Simulation summary

DFT (r2SCAN) gives Ca2AuSi [Amm2] a volumetric mass density of 4.99 g cm⁻³, a formation energy ΔEcp relative to the most competing phases of 82 meV per atom, a cohesive energy of 3.71 eV per atom and an electronic density of states at the Fermi level N(EF) of 0.50 per eV per atom.
r2SCAN+rVV10 predicts that indium(I) chloride [Cmcm] has a total magnetic moment per atom of 0.0 μB/atom.